Computed values

According to HSE06, CdSnSiO5 (space group C2/c) has a shortest Si–X distance (X in the first shell) of 1.633 Å and a largest Si–ligand distance in the first coordination shell of 1.637 Å.